Calculated properties

At the OFR2 level, RhPd₃ in I4/mmm, #139 shows a net moment of 0.37 μB/atom.
At the HSE06 level, a (010)-oriented MnCO₃ surface in P2/c, #13 (14.3 Å thin film) (remark: not the ground state) shows a net moment of 1.00 μB/atom.
At the HSE06 level, a (101̄0)-oriented CoNi₂Zn surface in R3̄m, #166 (3.6 Å thin film) shows a net moment of 0.92 μB/atom.
At the PBEsol level, a (010)-oriented CoCu₂Al₄ surface in Cm, #8 (4.1 Å thin film) shows a net moment of 0.15 μB/atom.
According to mBEEF, the (100) surface of Co2NiAl in I-4m2 (9.1 Å film) has a net moment of 0.83 μB/atom.
According to PBEsol, a (001) film of Pd4Au3 (about 10 Å thick ({110} on the underlying cubic axes), with Ni for the outermost Pd) has a net moment of 0.24 μB/atom.
At the PBEsol level, Hf2MoTi2S5Se5 in Cm shows a net moment of 0.07 μB/atom.
At the r2SCAN level, a (001)-oriented NdP₅ surface in P2₁/m, #11 (5.2 Å thin film) shows a net moment of 0.50 μB/atom.
According to r2SCAN, a (001)-oriented CrCo₂ surface in Cmcm, #63 (7.8 Å thin film) (remark: doubtful) has a net moment of 1.18 μB/atom.
At the LDA level, BaCo₂O₃ in P2/m, #10 shows a net moment of 0.54 μB/atom.
At the r²SCAN+rVV10 level, InMnF₃ in C2/m, #12 (remark: not the ground state) shows a net moment of 1.00 μB/atom.
At the PBEsol level, a (100)-oriented TaCo₄Al₃ surface in I4/mmm, #139 (8.2 Å thin film) shows a net moment of 0.00 μB/atom.
At the PBEsol level, RuFeP₂ in Pmc2₁, #26 shows a net moment of 0.03 μB/atom.
In the lab, CoPd3 (phase not stated) shows a saturation moment per atom of 0.85 μB (extrapolated to 0 K and infinite field, magnetic induction). According to r2SCAN, CoPd₃ in I4/mmm, #139 has a net moment of 0.75 μB/atom.
At the HSE06 level, a (101)-oriented Hf₅Fe₄Pd surface in P4/mmm, #123 (9.1 Å thin film) shows a net moment of 0.47 μB/atom.
According to r²SCAN+rVV10, a (110)-oriented V₂Cr₂GaSe₈ surface in Imm2, #44 (15.1 Å thin film) has a net moment of 0.69 μB/atom.
According to r2SCAN, a slab cut parallel to the (101) plane of VCu₂ (roughly 10 Å in thickness, a {331} face of the cubic parent, outermost copper substituted with silver) has a net moment of 0.25 μB/atom.
At the r2SCAN level, a (001)-oriented EuIrSn₂ surface in Cmcm, #63 (3.7 Å thin film) shows a net moment of 1.83 μB/atom.
According to HSE06, a (001)-oriented oP10-CrB₄ surface (4.2 Å thin film) has a net moment of 0.39 μB/atom.
According to PBEsol, NiMn in P2/m, #10 (remark: doubtful) has a net moment of 0.53 μB/atom.
At the r2SCAN level, the (10-11) surface of ZrFe6Ge6 in P6/mmm (11.3 Å film) (remark: not the ground state) shows a net moment of 1.17 μB/atom.
At the PBEsol level, a (101̄0)-oriented W₂Fe₃Si surface in P6₃/mmc, #194 (4.1 Å thin film) shows a net moment of 0.83 μB/atom.
According to PBEsol, a (010)-oriented LaCrS₃ surface in Pnma, #62 (7.5 Å thin film) has a net moment of 0.60 μB/atom.
According to LDA, the (110) surface of L10 FeNi in P4/mmm (10.5 Å film) has a net moment of 1.66 μB/atom.